crystal  case  functional  remark  result
amorphous InGaZnO4 (cooled at 3 K/ps)  In atom (bonded to 5 O and 1 H; to 6 O without the defect; 1.96 Å from the defect) at an O vacancy holding one H (charge +1; as H on metal; the missing O was bonded to 2 Ga and 1 Zn; nearest metals Ga at 1.8 Å, Ga at 2.0 Å, Zn at 2.7 Å, Zn at 2.9 Å and Zn at 3.2 Å)  LAK on r²SCAN geometries  such values missed their lab check, which had only other elements; a learned potential made the glass  ¹¹⁵In quadrupolar coupling constant C_Q -154 MHz
amorphous indium gallium zinc oxide with an atomic ratio of In:Ga:Zn = 4:2:3  In atom (bonded to 6 O at 2.08 to 2.26 Å), pristine structure from quench run 4  LAK on r²SCAN geometries  such values missed their lab check, which had only other elements; a learned potential made the glass  ¹¹⁵In quadrupolar coupling constant C_Q -153 MHz
amorphous In-Ga-Zn oxide (In:Ga:Zn = 10:1:1)  In atom (with a share of the trapped electrons; neighbours O at 2.14, 2.18, 2.39 and 2.49 Å; nearest metal In at 3.20 Å; 1.79 Å from the defect) at an O vacancy (charge 0; the missing O was bonded to 3 In; nearest metals In at 1.8 Å, In at 1.8 Å, In at 3.0 Å, In at 3.2 Å and In at 3.5 Å)  HSE06 on r²SCAN geometries  such values missed their lab check, which had only other elements; a learned potential made the glass; the sign means little, as η is near 1  ¹¹⁵In quadrupolar coupling constant C_Q -254 MHz; quadrupole asymmetry parameter η 0.96
amorphous In-Ga-Zn oxide (In:Ga:Zn = 1:3:2)  In atom (bonded to 5 O at 2.06 to 2.23 Å), defect-free, quenched sample 3  r2SCAN meta-GGA  such values missed their lab check, which had only other elements; a learned potential made the glass; the sign means little, as η is near 1  ¹¹⁵In quadrupolar coupling constant C_Q -258 MHz; quadrupole asymmetry parameter η 0.98
amorphous indium gallium zinc oxide with an atomic ratio of In:Ga:Zn = 3:1:2  In atom (bonded to 6 O at 2.10 to 2.43 Å), pristine structure from quench run 3  r²SCAN with semicore states  such values missed their lab check, which had only other elements; a learned potential made the glass; the sign means little, as η is near 1  ¹¹⁵In quadrupolar coupling constant C_Q -212 MHz
amorphous In-Ga mixed oxide with a molar In-to-Ga ratio of 1:1  In atom (bonded to 5 O at 2.10 to 2.24 Å), pristine structure from quench run 4  r²SCAN with semicore states  such values missed their lab check, which had only other elements; a learned potential made the glass  ¹¹⁵In quadrupolar coupling constant C_Q 274 MHz
amorphous indium gallium zinc oxide with an atomic ratio of In:Ga:Zn = 2:1:1  In atom (bonded to 5 O and 1 H; to 6 O without the defect; 2.01 Å from the defect) at an O vacancy holding one H (charge +1; as H on metal; the missing O was bonded to 1 In and 2 Ga; nearest metals Ga at 1.8 Å, In at 2.0 Å, Ga at 2.7 Å, Zn at 3.2 Å and In at 3.3 Å)  HSE06 on r²SCAN geometries  such values missed their lab check, which had only other elements; a learned potential made the glass  ¹¹⁵In quadrupolar coupling constant C_Q -341 MHz
amorphous indium gallium zinc oxide with an atomic ratio of In:Ga:Zn = 2:2:1  In atom (bonded to 6 O; to 5 O without the defect; 3.78 Å from the defect) at interstitial H (charge +1; as a hydroxyl; nearest metals Ga at 2.4 Å, In at 2.6 Å, In at 2.7 Å, In at 3.0 Å and Ga at 3.3 Å)  HSE06 on r²SCAN geometries  such values missed their lab check, which had only other elements; a learned potential made the glass; includes a lasting rearrangement of the glass  ¹¹⁵In quadrupolar coupling constant C_Q -258 MHz
amorphous In-Ga mixed oxide with a molar In-to-Ga ratio of 3:1  In atom (bonded to 6 O; 3.54 Å from the defect) at interstitial H (charge -1; as a hydroxyl; nearest metals In at 2.6 Å, In at 2.6 Å, In at 2.7 Å, Ga at 2.8 Å and Ga at 2.9 Å)  HSE06 on r²SCAN geometries  such values missed their lab check, which had only other elements; a learned potential made the glass; it may ionize in a larger cell; metals trap two of the electrons, and in HSE06 such forms are almost never as stable as charge +1  ¹¹⁵In quadrupolar coupling constant C_Q -117 MHz
amorphous In-Ga oxide (In:Ga = 1:2)  In atom (bonded to 6 O; to 5 O without the defect; 3.14 Å from the defect) at interstitial H (charge +1; as a hydroxyl; nearest metals Ga at 2.5 Å, In at 2.6 Å, In at 2.6 Å, In at 2.9 Å and In at 2.9 Å)  r2SCAN meta-GGA  such values missed their lab check, which had only other elements; a learned potential made the glass; includes a lasting rearrangement of the glass  ¹¹⁵In quadrupolar coupling constant C_Q 111 MHz; quadrupole asymmetry parameter η 0.73
amorphous indium gallium zinc oxide with an atomic ratio of In:Ga:Zn = 5:1:3  In atom (bonded to 6 O at 2.04 to 2.41 Å) (the higher in coupling of 2 such), pristine structure from quench run 4  r²SCAN with semicore states  such values missed their lab check, which had only other elements; a learned potential made the glass  ¹¹⁵In quadrupolar coupling constant C_Q 187 MHz
amorphous indium gallium zinc oxide with an atomic ratio of In:Ga:Zn = 2:1:2  In atom (bonded to 6 O; 3.75 Å from the defect) at interstitial H (charge -1; as H on metal; nearest metals Zn at 1.6 Å, In at 2.0 Å, Zn at 2.8 Å, Zn at 3.5 Å and Zn at 3.6 Å)  HSE06 on r²SCAN geometries  such values missed their lab check, which had only other elements; a learned potential made the glass; usually not the lowest form at this charge  ¹¹⁵In quadrupolar coupling constant C_Q 316 MHz